DFT results

Q: What does r2SCAN meta-GGA give for a (001)-oriented BaInPd surface in #12 (slab thickness = 17.1 Å)?
A: The average distance from each atom to its closest neighbor is 2.810 angstrom, the film thickness measured between the outermost atomic centers is 15.46 angstrom and the minimum nearest-neighbour distance is 2.701 angstrom.

Q: What does r2SCAN meta-GGA give for a (112̄0)-oriented AuC₂SiTa₄ surface in #187 (slab thickness = 4.8 Å)?
A: The average distance from each atom to its closest neighbor is 2.239 angstrom, the film thickness measured between the outermost atomic centers is 3.498 angstrom and the minimum nearest-neighbour distance is 2.045 angstrom.

Q: What does r2SCAN meta-GGA give for a (110)-oriented Hf₅In₃ surface in #123 (slab thickness = 6.5 Å)?
A: The average distance from each atom to its closest neighbor is 3.040 angstrom, the film thickness measured between the outermost atomic centers is 4.661 angstrom and the minimum nearest-neighbour distance is 2.995 angstrom.

Q: What does DFT (PBEsol) give for a thin film exposing the (112̄0) face of In₃Te₂ (roughly 9 Å in thickness, outermost In sites occupied by Al)?
A: The average distance from each atom to its closest neighbor is 2.881 angstrom, the thickness between the outermost atoms is 6.778 angstrom and the distance from a substituted site to the nearest host atom in the film is 2.684 angstrom.

Task: estimate the DFT (PBEsol) result for a (100)-oriented ordered Ga₀.₈Al₀.₂Sb surface in #82 (slab thickness = 19.4 Å).
Answer: average distance from each atom to its closest neighbor 2.660 angstrom, film thickness measured between the outermost atomic centers 18.25 angstrom and minimum nearest-neighbour distance 2.622 angstrom

Q: What does r2SCAN meta-GGA give for the (100) surface of Nb6WPd in I4/mmm (9.2 Å film)?
A: The average distance from each atom to its closest neighbor is 2.724 angstrom, the film thickness measured between the outermost atomic centers is 6.919 angstrom and the minimum nearest-neighbour distance is 2.646 angstrom.

Q: What does HSE06 hybrid DFT give for a (001)-oriented Pb₃SeSn₂Te₄ surface in #139 (slab thickness = 15.8 Å)?
A: The average distance from each atom to its closest neighbor is 3.085 angstrom, the film thickness measured between the outermost atomic centers is 12.49 angstrom and the minimum nearest-neighbour distance is 3.045 angstrom.

Task: estimate the r2SCAN meta-GGA result for a (100)-oriented MoO₆V₂ surface in #136 (slab thickness = 4.7 Å).
Answer: average distance from each atom to its closest neighbor 1.787 angstrom, film thickness measured between the outermost atomic centers 4.605 angstrom and minimum nearest-neighbour distance 1.772 angstrom